Simulation summary

* BaCrSb2 [I4/mmm], uniaxial strain ε = +0.75% along [001]: GGA-PBE average DOS within approximately ±0.2 eV of the Fermi level 0.745 states/eV per atom, highest spin moment of any atom 3.283 μ_B, strain energy 0.121 meV/atom, uniaxial stress (tension positive) 0.272 GPa
* InS, sheet, uniaxial ΔL/L_0 = +1.5% along the in-plane direction orthogonal to a shortest lattice vector: PET-OMAD-S (machine-learned potential) strain energy 1.087 meV/atom, uniaxial stress as force per unit width (positive for tension) 0.737 N/m
* ZrS2 [Pca21]: HSE06@PBE computed band gap E_g 1.89 eV; vs lab value: ZrS2 (P-3m1): band gap 1.7 eV
* ordered Ga0.75In0.25As [Cm]: MACE-MPA-0 (machine-learned potential) E_form -0.31 eV/atom
* LaTaO2S2 [R-3m]: r²SCAN computed band gap E_g 0.32 eV
* Ni3Al2 [P4/mmm], +2.25% biaxial strain parallel to (001), zero out-of-plane strain: PET-OMat-S (machine-learned potential) strain energy 11.71 meV/atom, average in-plane stress (tensile positive) 6.754 GPa
* SrCuOS [Pm], -3% strain along the [100] axis, no transverse cell relaxation: DFT-LDA (remark: doubtful) strain energy 4.809 meV/atom
* SnHf2SiO8 [Pmmn]: GGA-PBEsol effective mass of electrons 0.40 m_e